Calculated properties

| Formula | Space group | measured | Method | Result |
|---|---|---|---|---|
| WMoSe4 | P-6m2 | - | r2SCAN+rVV10 | calculated density 7.97 g cm⁻³; formation energy with respect to competing phases 3 meV atom⁻¹; cohesive energy 4.88 eV atom⁻¹ |
| pyrite-type ruthenium diselenide | - | density 8.25 g/cm³ (pyrite), cohesive energy 4.59 eV per atom (heats of formation) | r2SCAN | calculated density 8.08 g cm⁻³; formation energy with respect to competing phases -186 meV atom⁻¹; cohesive energy 4.31 eV atom⁻¹ |
| GaSi2AsTe6 | R3 | - | r2SCAN+rVV10 | calculated density 5.50 g cm⁻³; formation energy with respect to competing phases 25 meV atom⁻¹; cohesive energy 3.20 eV atom⁻¹ |
| MgPb2 | P-3m1 | - | r2SCAN | calculated density 8.62 g cm⁻³; formation energy with respect to competing phases 83 meV atom⁻¹; cohesive energy 2.45 eV atom⁻¹; N(EF) 0.50 per eV per atom |
| BiMg2AlTe2 | P3m1 | - | r2SCAN+rVV10 | calculated density 4.55 g cm⁻³; cohesive energy 3.13 eV atom⁻¹ |
| K2Li2Cu3Ge2C6 | P-3m1 | - | PBEsol | calculated density 3.59 g cm⁻³; formation energy with respect to competing phases 40 meV atom⁻¹; N(EF) 0.24 per eV per atom |
| GeSi7C8 | Pmm2 | - | r2SCAN | calculated density 3.60 g cm⁻³; formation energy with respect to competing phases 50 meV atom⁻¹; cohesive energy 6.30 eV atom⁻¹ |
| In7Ir9S24 | R3 | - | r2SCAN+rVV10 | calculated density 7.34 g cm⁻³; formation energy with respect to competing phases 59 meV atom⁻¹; cohesive energy 4.56 eV atom⁻¹ |
| neodymium aluminum garnet (Nd3Al5O12) | - | - | r2SCAN | calculated density 5.48 g cm⁻³; formation energy with respect to competing phases 33 meV atom⁻¹ |
| Mg2PbAs2 | P-3m1 | - | r2SCAN+rVV10 | calculated density 5.55 g cm⁻³; formation energy with respect to competing phases 10 meV atom⁻¹; cohesive energy 3.12 eV atom⁻¹ |
| ordered GaGeSe0.5S0.5 | R3m | - | r2SCAN+D4 | calculated density 4.73 g cm⁻³; formation energy with respect to competing phases 32 meV atom⁻¹ |
| Be2BO2(BO3) | Ima2 | - | r2SCAN | calculated density 2.62 g cm⁻³; formation energy with respect to competing phases 10 meV atom⁻¹; cohesive energy 6.55 eV atom⁻¹ |